When Sc3SiSe2 (space group Immm) (spin-orbit: if heavy) is calculated with DFT (r2SCAN), the Allen-Dynes logarithmic average frequency ωln (r2SCAN, any SOC correction included) is 22.8 meV and the electron–phonon coupling constant times mean square phonon energy (r2SCAN, including any spin–orbit correction) is 149 meV².

We ran DFT (r2SCAN) on YMg2In3 (space group Pmmm) (spin-orbit: if heavy) and found that its Allen-Dynes logarithmic average frequency ωln (r2SCAN, any SOC correction included) is 9.3 meV, its clean-limit London penetration depth (r2SCAN, with any spin-orbit correction) is 47 nm, its clean-limit coherence length (r2SCAN, with any SOC correction) is 579 nm, its r2SCAN pairing gap variation over the Fermi surface, with spin-orbit correction if any is 117 % and its electron–phonon coupling constant times mean square phonon energy (r2SCAN, including any spin–orbit correction) is 86 meV².

When Li3YIn4 (space group Fmm2) (spin-orbit: if heavy) is calculated with DFT (r2SCAN), the Allen-Dynes logarithmic average frequency ωln (r2SCAN, any SOC correction included) is 8.1 meV, the clean-limit London penetration depth (r2SCAN, with any spin-orbit correction) is 75 nm, the clean-limit coherence length (r2SCAN, with any SOC correction) is 269 nm, the r2SCAN pairing gap variation over the Fermi surface, with spin-orbit correction if any is 56 % and the electron–phonon coupling constant times mean square phonon energy (r2SCAN, including any spin–orbit correction) is 93 meV².

We ran DFT (r2SCAN) on CuAl2-type Zr2Ni (spin-orbit: if heavy) and found that its Allen-Dynes logarithmic average frequency ωln (r2SCAN, any SOC correction included) is 12.1 meV, its clean-limit London penetration depth (r2SCAN, with any spin-orbit correction) is 86 nm, its clean-limit coherence length (r2SCAN, with any SOC correction) is 39 nm, its r2SCAN pairing gap variation over the Fermi surface, with spin-orbit correction if any is 41 % and its electron–phonon coupling constant times mean square phonon energy (r2SCAN, including any spin–orbit correction) is 184 meV².

When Ti4CO (space group I-4m2) (spin-orbit: if heavy) is calculated with DFT (r2SCAN), the Allen-Dynes logarithmic average frequency ωln (r2SCAN, any SOC correction included) is 21.9 meV, the clean-limit London penetration depth (r2SCAN, with any spin-orbit correction) is 88 nm, the clean-limit coherence length (r2SCAN, with any SOC correction) is 153 nm, the r2SCAN pairing gap variation over the Fermi surface, with spin-orbit correction if any is 48 % and the electron–phonon coupling constant times mean square phonon energy (r2SCAN, including any spin–orbit correction) is 597 meV².

When ScZrN2 (space group P4/mmm) (spin-orbit: if heavy) is calculated with DFT (r2SCAN), the Allen-Dynes logarithmic average frequency ωln (r2SCAN, any SOC correction included) is 40.9 meV, the clean-limit London penetration depth (r2SCAN, with any spin-orbit correction) is 35 nm, the clean-limit coherence length (r2SCAN, with any SOC correction) is 939 nm, the r2SCAN pairing gap variation over the Fermi surface, with spin-orbit correction if any is 156 % and the electron–phonon coupling constant times mean square phonon energy (r2SCAN, including any spin–orbit correction) is 949 meV².

When Sc3ZrN4 (space group Pm-3m) (spin-orbit: if heavy) is calculated with DFT (r2SCAN), the Allen-Dynes logarithmic average frequency ωln (r2SCAN, any SOC correction included) is 46.7 meV and the electron–phonon coupling constant times mean square phonon energy (r2SCAN, including any spin–orbit correction) is 764 meV².

When YZr4N4 (space group C2/m) (spin-orbit: if heavy) is calculated with DFT (r2SCAN), the Allen-Dynes logarithmic average frequency ωln (r2SCAN, any SOC correction included) is 27.4 meV, the clean-limit London penetration depth (r2SCAN, with any spin-orbit correction) is 67 nm, the clean-limit coherence length (r2SCAN, with any SOC correction) is 42 nm, the r2SCAN pairing gap variation over the Fermi surface, with spin-orbit correction if any is 44 % and the electron–phonon coupling constant times mean square phonon energy (r2SCAN, including any spin–orbit correction) is 924 meV².

When Ru2GeP (space group P21/m) (spin-orbit: if heavy) is calculated with DFT (r2SCAN), the Allen-Dynes logarithmic average frequency ωln (r2SCAN, any SOC correction included) is 21.6 meV and the electron–phonon coupling constant times mean square phonon energy (r2SCAN, including any spin–orbit correction) is 174 meV².

When ScTi4N5 (space group R-3m) (spin-orbit: if heavy) is calculated with DFT (r2SCAN), the Allen-Dynes logarithmic average frequency ωln (r2SCAN, any SOC correction included) is 34.2 meV, the clean-limit London penetration depth (r2SCAN, with any spin-orbit correction) is 46 nm, the clean-limit coherence length (r2SCAN, with any SOC correction) is 53 nm, the r2SCAN pairing gap variation over the Fermi surface, with spin-orbit correction if any is 36 % and the electron–phonon coupling constant times mean square phonon energy (r2SCAN, including any spin–orbit correction) is 1196 meV².

We ran DFT (r2SCAN) on Y4NiS3 (space group R-3m) (spin-orbit: if heavy) and found that its Allen-Dynes logarithmic average frequency ωln (r2SCAN, any SOC correction included) is 10.8 meV, its clean-limit London penetration depth (r2SCAN, with any spin-orbit correction) is 84 nm, its clean-limit coherence length (r2SCAN, with any SOC correction) is 72 nm, its r2SCAN pairing gap variation over the Fermi surface, with spin-orbit correction if any is 43 % and its electron–phonon coupling constant times mean square phonon energy (r2SCAN, including any spin–orbit correction) is 150 meV².

We ran DFT (r2SCAN) on Ca4RhIn (space group P-1) (spin-orbit: if heavy) and found that its Allen-Dynes logarithmic average frequency ωln (r2SCAN, any SOC correction included) is 7.9 meV and its λ × mean-squared phonon energy is 31.5 meV².

We ran DFT (r2SCAN) on Ti3ON (space group Imm2) (spin-orbit: if heavy) and found that its Allen-Dynes logarithmic average frequency ωln (r2SCAN, any SOC correction included) is 23.4 meV, its clean-limit London penetration depth (r2SCAN, with any spin-orbit correction) is 69 nm, its clean-limit coherence length (r2SCAN, with any SOC correction) is 41 nm, its r2SCAN pairing gap variation over the Fermi surface, with spin-orbit correction if any is 54 %, its electron–phonon coupling constant times mean square phonon energy (r2SCAN, including any spin–orbit correction) is 750 meV² and its μ₀H_c(0 K) is 91 mT.

We ran DFT (r2SCAN) on La3Al2 (space group Imm2) (spin-orbit: if heavy) and found that its Allen-Dynes logarithmic average frequency ωln (r2SCAN, any SOC correction included) is 6.9 meV, its clean-limit London penetration depth (r2SCAN, with any spin-orbit correction) is 89 nm, its clean-limit coherence length (r2SCAN, with any SOC correction) is 309 nm, its r2SCAN pairing gap variation over the Fermi surface, with spin-orbit correction if any is 43 % and its electron–phonon coupling constant times mean square phonon energy (r2SCAN, including any spin–orbit correction) is 93 meV².

When CaIn (space group Pm-3m) (spin-orbit: if heavy) is calculated with DFT (r2SCAN), the Allen-Dynes logarithmic average frequency ωln (r2SCAN, any SOC correction included) is 6.3 meV, the clean-limit London penetration depth (r2SCAN, with any spin-orbit correction) is 39 nm, the clean-limit coherence length (r2SCAN, with any SOC correction) is 1213 nm, the electron–phonon coupling constant times mean square phonon energy (r2SCAN, including any spin–orbit correction) is 54 meV² and the depairing current density Jd of the defect-free crystal is 5.6 MA/cm².